Computed values

r2SCAN run on CdPd7 in Fm-3m, No. 225 finished: unit-cell parameter a = 7.891 angstrom, density ρ = 11.59 g/cm3, ⟨d_NN⟩ = 2.790 angstrom, shortest Cd nearest-neighbour distance = 2.790 angstrom, maximum first-shell bond length around cadmium = 2.790 angstrom
MVS run on γ′-Co3Ti, +1.5% (110) biaxial strain (remark: doubtful) finished: density of states within about 0.2 eV of the Fermi energy = 0.952 states/eV per atom, Fermi velocity averaged over the Fermi surface = 2.495 10⁵ m/s, spin polarization P close to the Fermi level = -91.95 %, highest spin moment of any atom = 1.304 μB
LDA (VWN) run on B19 TiAu in Pmma finished: density of states within about 0.2 eV of the Fermi energy = 1.270 states/eV per atom, Fermi velocity averaged over the Fermi surface = 2.585 10⁵ m/s
PBEsol run on AlIrMgZr in F-43m, No. 216 finished: hole effective mass (harmonic mean over directions) = 0.618 m_0, G_H = 64.80 GPa, isotropic Young's modulus in the Voigt–Reuss–Hill (VRH) scheme = 170.0 GPa, elastic stiffness coefficient c11 = 194.5 GPa, elastic stiffness coefficient c12 = 128.7 GPa
PBEsol run on CuGe2MnSr in I-4m2, No. 119 finished: orbital magnetic moment of the most magnetic element = 0.013 μB, Poisson's ratio (Hill) = 0.241, polycrystalline longitudinal elastic wave velocity v_l = 4.664 km/s, polycrystalline shear wave velocity = 2.724 km/s, Debye temperature from elastic constants = 340.2 K
OFR2 run on LaPtAl in C2/m finished: density of states within about 0.2 eV of the Fermi energy = 0.594 states/eV per atom
HSE06 run on Ba5SrLa2Zn8 in I4/mmm finished: theoretical VBM–CBM gap = 0.00 eV
RS-DDH run on C4H6O2 in P21/c, No. 14, pressurized to 1.5 GPa finished: theoretical lowest direct band-gap energy E_dir = 9.049 eV